First-principles data

| formula | space group | case | theory | ionization energy [eV] |
|---|---|---|---|---|
| tetragonal Pb1 Te3 Tl4 | I4/mcm | (001) facet | r²SCAN | 4.50 |